Calculated properties

Task: estimate the PBEsol result for Ni2CuAl in I-4m2.
Answer: mean ρ_0 × λ over crystal directions 8.819 10⁻¹⁶ Ω m², ρ_0λ within the basal plane 11.85 10⁻¹⁶ Ω m², ρ_0λ along c 5.836 10⁻¹⁶ Ω m², Poisson's ratio (Voigt–Reuss–Hill average) 0.327, polycrystalline longitudinal sound velocity 6.067 km/s and speed of sound (shear waves, polycrystal) 3.077 km/s

Task: estimate the PBEsol result for HfTiAgCu in P4mm.
Answer: mean ρ_0 × λ over crystal directions 12.08 10⁻¹⁶ Ω m², ρ_0λ within the basal plane 10.76 10⁻¹⁶ Ω m², ρ_0λ along c 16.01 10⁻¹⁶ Ω m², Poisson's ratio (Voigt–Reuss–Hill average) 0.301, polycrystalline longitudinal sound velocity 4.671 km/s and speed of sound (shear waves, polycrystal) 2.492 km/s